Calculated properties

PET-OMat-S (machine-learned potential) run on Mn2Rh5Cu intermetallic in I4/mmm (remark: not the ground state) finished: arithmetic mean of the Voigt and Reuss shear moduli = 100.9 GPa, Young's modulus E in the Hill approximation = 252.0 GPa, highest Γ-point phonon frequency of the simulation cell = 258.9 cm-1, VRH Poisson's ratio = 0.249, vL (polycrystal) = 5.358 km s⁻¹, polycrystalline transverse sound velocity = 3.098 km s⁻¹
PET-OMAD-S (machine-learned potential) run on Be3HgS4 (beryllium mercury sulfide) in P-43m finished: arithmetic mean of the Voigt and Reuss shear moduli = 41.24 GPa, Young's modulus E in the Hill approximation = 106.6 GPa, single-crystal elastic constant C11 = 126.3 GPa, single-crystal elastic constant C12 = 65.16 GPa, single-crystal elastic constant C44 = 50.42 GPa, VRH Poisson's ratio = 0.292
MACE-MPA-0 (machine-learned potential) run on Mg3Pd4Cd2 in P-3m1 finished: arithmetic mean of the Voigt and Reuss shear moduli = 21.78 GPa, Young's modulus E in the Hill approximation = 59.93 GPa, single-crystal elastic constant C11 = 147.2 GPa, single-crystal elastic constant C12 = 60.96 GPa, single-crystal elastic constant C13 = 44.92 GPa, single-crystal elastic constant C33 = 131.7 GPa
PET-OMAD-S (machine-learned potential) run on Ga3Al3As4Sb2 in P3m1 finished: arithmetic mean of the Voigt and Reuss shear moduli = 32.95 GPa, Young's modulus E in the Hill approximation = 83.16 GPa, single-crystal elastic constant C11 = 105.3 GPa, single-crystal elastic constant C12 = 34.87 GPa, single-crystal elastic constant C13 = 31.15 GPa, single-crystal elastic constant C33 = 119.1 GPa
PET-OMat-S (machine-learned potential) run on V5CuSi2 in P-4m2 finished: arithmetic mean of the Voigt and Reuss shear moduli = 58.73 GPa, Young's modulus E in the Hill approximation = 157.8 GPa, single-crystal elastic constant C11 = 233.2 GPa, single-crystal elastic constant C12 = 169.8 GPa, single-crystal elastic constant C13 = 98.05 GPa, single-crystal elastic constant C33 = 318.3 GPa
DFT-HSE06 run on TiTaNiAl5 intermetallic in P4/mmm (remark: doubtful) finished: arithmetic mean of the Voigt and Reuss shear moduli = 64.97 GPa, Young's modulus E in the Hill approximation = 165.1 GPa, single-crystal elastic constant C11 = 170.7 GPa, single-crystal elastic constant C12 = 106.8 GPa, single-crystal elastic constant C13 = 77.62 GPa, single-crystal elastic constant C33 = 215.3 GPa
PET-OMat-S (machine-learned potential) run on Nb3GeN in Cmcm finished: arithmetic mean of the Voigt and Reuss shear moduli = 85.31 GPa, Young's modulus E in the Hill approximation = 224.3 GPa, VRH Poisson's ratio = 0.314, vL (polycrystal) = 6.202 km s⁻¹, polycrystalline transverse sound velocity = 3.227 km s⁻¹, Debye temperature (elastic) = 437.8 K
SevenNet-l3i5+D3(BJ) (machine-learned potential) run on C4H12Br4FeAs in F-43m finished: arithmetic mean of the Voigt and Reuss shear moduli = 4.78 GPa, Young's modulus E in the Hill approximation = 12.62 GPa, single-crystal elastic constant C11 = 16.59 GPa, single-crystal elastic constant C12 = 9.22 GPa, single-crystal elastic constant C44 = 5.69 GPa, VRH Poisson's ratio = 0.320
SevenNet-0+D3(BJ) (machine-learned potential) run on In6AlSb7 (indium aluminum antimonide) in R3 finished: arithmetic mean of the Voigt and Reuss shear moduli = 11.56 GPa, Young's modulus E in the Hill approximation = 31.86 GPa, single-crystal elastic constant C11 = 60.15 GPa, single-crystal elastic constant C12 = 35.85 GPa, single-crystal elastic constant C13 = 34.23 GPa, single-crystal elastic constant C33 = 61.73 GPa
PET-MAD-S 1.6 (machine-learned potential) run on Ta3WC4 in Pm-3m finished: arithmetic mean of the Voigt and Reuss shear moduli = 153.4 GPa, Young's modulus E in the Hill approximation = 390.1 GPa, single-crystal elastic constant C11 = 651.7 GPa, single-crystal elastic constant C12 = 101.3 GPa, single-crystal elastic constant C44 = 101.5 GPa, VRH Poisson's ratio = 0.272
DFT-PBEsol run on In2GaN3 (indium gallium nitride) in P-4m2 finished: arithmetic mean of the Voigt and Reuss shear moduli = 64.58 GPa, Young's modulus E in the Hill approximation = 169.3 GPa, single-crystal elastic constant C11 = 256.4 GPa, single-crystal elastic constant C12 = 64.75 GPa, single-crystal elastic constant C13 = 125.2 GPa, single-crystal elastic constant C33 = 202.7 GPa
PET-OMat-S (machine-learned potential) run on V4Co5Sb5 (vanadium cobalt antimonide) in I-4 finished: arithmetic mean of the Voigt and Reuss shear moduli = 62.93 GPa, Young's modulus E in the Hill approximation = 161.2 GPa, single-crystal elastic constant C11 = 210.2 GPa, single-crystal elastic constant C12 = 82.60 GPa, single-crystal elastic constant C13 = 74.41 GPa, single-crystal elastic constant C33 = 222.2 GPa